First-principles data

Q: What does r²SCAN give for a copper atom occupying a beryllium lattice site (Cu_{Be}) in Fr2BeSe2 [Ibam, no. 72] (1 in 6)?
A: The total spin moment ms of the cell is 1 μ_B and the largest single-site spin moment (m_max) is 0.350 μ_B.

Q: What does WC give for N substituting for O in BaIn2O4 [I41/amd] (1 in 16)?
A: The total spin moment ms of the cell is 1 μ_B and the largest single-site spin moment (m_max) is 0.758 μ_B.

Q: What does PBEsol give for neutral cadmium on the tin site (Cd_{Sn}) in dicadmium stannate [C2/m, no. 12] (28-atom cell) (remark: doubtful: the moment doesn't fit the electron count, so bands are partly filled on this k-mesh)?
A: The total spin moment ms of the cell is 0.994 μ_B and the largest single-site spin moment (m_max) is 0.093 μ_B.

Q: What does r²SCAN give for a molybdenum atom occupying a mercury lattice site (Mo_{Hg}) in wurtz-stannite Cu2HgSiS4 (1 in 4)?
A: The total spin moment ms of the cell is 2 μ_B and the largest single-site spin moment (m_max) is 1.307 μ_B.

Task: estimate the r²SCAN+rVV10 result for an iridium atom occupying an indium lattice site (Ir_{In}) in chalcopyrite silver indium disulfide [I-42d, no. 122] (1 in 8) (remark: doubtful: the moment doesn't fit the electron count, so bands are partly filled on this k-mesh).
Answer: total spin moment ms of the cell 0.880 μ_B and largest single-site spin moment (m_max) 0.388 μ_B

Task: estimate the r²SCAN+D3(BJ) result for N substituting for O (next to 1 Ge, 1 Hf and 1 Si) in HfGeSi2O8 [Cmm2] (1 in 16).
Answer: total spin moment ms of the cell 1 μ_B and largest single-site spin moment (m_max) 0.644 μ_B

Task: estimate the WC result for a neutral arsenic-site vacancy (V_{As}) in MgAs2O6 [P-31m, no. 162] (27-atom cell).
Answer: total spin moment ms of the cell 5 μ_B and largest single-site spin moment (m_max) 0.644 μ_B

Task: estimate the r²SCAN result for Mo substituting for Ta in Ca2Ta2O7 [C2/m] (1 in 6).
Answer: total spin moment ms of the cell 1 μ_B